Computed values

| Formula | System | Functional | Remark | ETS relative to the gas-phase reactant [eV] |
|---|---|---|---|---|
| reaction Ta((CH3)3CN)(N(CH3)2)3* → Ta((CH3)3CN)(CH3NCH2)(N(CH3)2)2* + H* on Al-terminated Al3Ta(110) | - | RPBE//rev-vdW-DF2 | the barrier may be too low, as DFT didn't follow the whole path | 1.63 |
| the reaction Rh(cod)(Cp)* → Rh(cyclo[CCH2CH2CHCHCH2CH2CH])(Cp)* + H* on Rh(211) | cod: 1,5-cyclooctadiene | RPBE//rev-vdW-DF2 | - | 0.55 |
| elementary step NH3* → NH2* + H* over Mo(110) in the presence of 1.1 adsorbed PhEt molecules per nm² | 1.75 nm² cell, PhEt: ethylbenzene | optB88-vdW//rev-vdW-DF2 | the same calculation in rev-vdW-DF2 missed its lab check on clean surfaces' barriers; any barrier to entering the layer is left out | -0.21 |
| the reaction HCN* → CN* + H* on Si/Ti-terminated C54-TiSi2(131) (axes a < b < c) | - | rev-vdW-DF2 | this method missed its lab check | -1.38 |